## amorphous Si₃N₄ film surface with NH₂ and NH site densities of 4.3 and 4.3 nm⁻², respectively, reaction N-H* + HfI4 → N-HfI3* + HI, simulation cell cross-section 1.16 nm²
optB88-vdW//r²SCAN+rVV10 results
remark: not checked against measurements; its edge-sharing tetrahedra may be unusually reactive; one patch of a glass that a learned potential made; other bonds change too; the slab has a lower form
reaction energy (from the separated reactants to the separated products): -0.98 eV

## clean Si(001)-2×1, reaction InCl3(g) → InCl2* + Cl* (dissociative adsorption; the two halves go to neighbouring atoms of two dimers in one row) at whichever two nearby dimer atoms give the lowest path (bare Si and bare Si), 2.36 nm² cell
rev-vdW-DF2//r²SCAN+rVV10 results
remark: not checked against measurements; a state with two lone dangling bonds may have a lower, spin-polarized form; its electronic state is in doubt; other bonds change too; the path was followed in a higher electronic state
reaction energy (from the separated reactants to the product): -3.14 eV

## reaction NiCp2* + O* → Ni(cyclo[CCHCHCHCH])(Cp)* + OH* on Ni(111)
r²SCAN+rVV10//rev-vdW-DF2 results
remark: this method puts whole depositions too far uphill
reaction energy (each species adsorbed separately): -1.94 eV

## CH₃CC(ads) → CH₂CC(ads) + H(ads) on the Mo(321) surface
r²SCAN+rVV10//rev-vdW-DF2 results
remark: not checked against measurements
reaction energy (each species adsorbed separately): -0.31 eV

## CH₃CH(CH₃)NCCH₂(a) → CH₃C(CH₃)NCCH₂(a) + H(a) on NiSi(111)-Ni/Si
optB88-vdW//rev-vdW-DF2 results
remark: not checked against measurements
reaction energy (each species adsorbed separately): 0.12 eV

## reaction AlH(N(CH3)2)2* → AlH(N(CH3)2)* + N(CH3)2* on Al/Rh-terminated RhAl(110)
rev-vdW-DF2 results
remark: this method puts whole depositions too far uphill
reaction energy (each species adsorbed separately): 0.60 eV

## MgAl₂O₄ (amorphous), reaction Al-O + H2O → Al-OH + H-O of one molecule with one Al-O bond, minimum encountered when sampling such bonds
PBE0-D3(BJ) on r²SCAN+rVV10 geometries results
remark: the same calculation in r2SCAN+rVV10 missed its lab check on reaction energies; a learned potential made the glass; the search is unsure in glasses with a metal; the attacked bond doesn't fully break; includes a lasting rearrangement of the glass
reaction energy (from the free gas and the empty glass, negative if favourable): -1.25 eV

## amorphous SiO₂ with 4.1×10¹⁴ OH/cm², reaction O-H* + (O)2Hf(NEtMe)2* → (O)3Hf(NEtMe)* + HNEtMe (later ligand exchange; following O-H* + Hf(NEtMe)4 → O-Hf(NEtMe)3* + HNEtMe and then O-H* + O-Hf(NEtMe)3* → (O)2Hf(NEtMe)2* + HNEtMe; the grafted Hf is bonded to two O of the surface), periodic surface cell, 1.45 nm²
ωB97M-V//r²SCAN+rVV10 results
remark: not checked against measurements; may be largely strain; one patch of a glass that a learned potential made
reaction energy (to the separated products): 0.24 eV
reaction energy (to the adsorbed products, before desorption): -0.91 eV
desorption energy of the gaseous product: 1.15 eV